Calculated properties

PET-OMat-S (machine-learned potential) gives nickel germanide (Ni3Ge2) (space group R-3m) a formation energy of -0.30 eV/atom.